Sn4S6TeSe [No. 160] was studied in DFT-LDA (remark: doubtful: it includes the strain energy of another functional's geometry), where its energy of mixing from Sn2S3Se and Sn2S3Te in the R-3m structure equals 3.520 meV/atom.